{"formula": "ScMgCu", "sg": "P-62m", "xc": "r²SCAN", "CIELAB lightness": 84, "a* value": -2, "CIELAB yellow-blue coordinate b*": 10, "CIE 1976 a,b chroma": 10}
{"formula": "ScAg₂Zn", "sg": "F4̄3m, no. 216", "xc": "r²SCAN", "CIELAB lightness": 74, "a* value": 1, "CIELAB yellow-blue coordinate b*": 10, "CIE 1976 a,b chroma": 10}
{"formula": "MoFe₄Cu", "sg": "F4̄3m, no. 216", "xc": "r²SCAN", "CIELAB lightness": 80, "a* value": 1, "CIELAB yellow-blue coordinate b*": -1, "CIE 1976 a,b chroma": 2}
{"formula": "LaPd₄CuIn₂", "sg": "R3̄m, no. 166", "xc": "r²SCAN", "CIELAB lightness": 79, "a* value": 2, "CIELAB yellow-blue coordinate b*": 7, "CIE 1976 a,b chroma": 8}
{"formula": "Co₄RhPd", "sg": "F4̄3m, no. 216", "xc": "r²SCAN", "CIELAB lightness": 81, "a* value": 0.00, "CIELAB yellow-blue coordinate b*": 0.00, "CIE 1976 a,b chroma": 0.00}
{"formula": "Y₃Rh₉B₂As", "sg": "P3̄m1, no. 164", "xc": "r²SCAN", "CIELAB lightness": 80, "a* value": -1, "CIELAB yellow-blue coordinate b*": 6, "CIE 1976 a,b chroma": 6}
{"formula": "NiAs-type NiTe", "xc": "r²SCAN", "CIELAB lightness": 80, "a* value": 2, "CIELAB yellow-blue coordinate b*": 16, "CIE 1976 a,b chroma": 16}
{"formula": "SrAu5Ge2", "sg": "Immm", "xc": "r²SCAN", "CIELAB lightness": 81, "a* value": -1, "CIELAB yellow-blue coordinate b*": 10, "CIE 1976 a,b chroma": 10}
{"formula": "Zr4N3", "sg": "C2/m", "xc": "r²SCAN", "CIELAB lightness": 82, "a* value": -1, "CIELAB yellow-blue coordinate b*": 1, "CIE 1976 a,b chroma": 2}
{"formula": "Ni₉SiSb₂", "sg": "P4/mmm, no. 123", "xc": "r²SCAN", "CIELAB lightness": 83, "a* value": 1, "CIELAB yellow-blue coordinate b*": 11, "CIE 1976 a,b chroma": 11}
{"formula": "Y2FePtC", "sg": "P4/mmm", "xc": "r²SCAN", "CIELAB lightness": 75, "a* value": -2, "CIELAB yellow-blue coordinate b*": 2, "CIE 1976 a,b chroma": 3}
{"formula": "TiVAl", "sg": "P6₃/mmc, no. 194", "xc": "r²SCAN", "CIELAB lightness": 81, "a* value": -1, "CIELAB yellow-blue coordinate b*": 4, "CIE 1976 a,b chroma": 5}
{"formula": "Zr₂CuIn₃", "sg": "Cm, no. 8", "xc": "r²SCAN", "CIELAB lightness": 73, "a* value": 2, "CIELAB yellow-blue coordinate b*": -1, "CIE 1976 a,b chroma": 2}
{"formula": "Chevrel phase HoMo₆S₈", "xc": "r²SCAN", "CIELAB lightness": 73, "a* value": -1, "CIELAB yellow-blue coordinate b*": 6, "CIE 1976 a,b chroma": 6}
{"formula": "Y4Zn3Sn", "sg": "R-3m", "xc": "r²SCAN", "CIELAB lightness": 78, "a* value": 2, "CIELAB yellow-blue coordinate b*": 2, "CIE 1976 a,b chroma": 3}
{"formula": "Mg₂Al₅", "sg": "C2/c, no. 15", "xc": "r²SCAN", "CIELAB lightness": 96, "a* value": 0.00, "CIELAB yellow-blue coordinate b*": 0.00, "CIE 1976 a,b chroma": 0.00}